DFT results

According to DFT (PBE), Hf4C3 [Fmmm] has a unit-cell edge length a of 6.545 Å, a length of lattice vector b of 6.543 Å, a length of lattice vector c of 9.316 Å, a D_calc of 12.49 g/cm³, a mean nearest-neighbour distance of 2.276 Å and an average distance between C and its 6 nearest neighbours of 2.308 Å.

At the HSE06@PBE level, the wurtzite magnesium telluride(10-10) surface (4.0 Å film) shows an ionization potential of 6.32 eV.

At the DFT (r2SCAN) level, the (110) surface of Nb5CN4 [I4/m] (9.9 Å film) shows an electron work function of 3.09 eV.

At the DFT (PBE) level, the (10-10) surface of PdNiSi [P-62m] (21.3 Å film) shows a D(E) averaged from about 0.2 eV below to about 0.2 eV above EF of 0.294 states/eV per atom.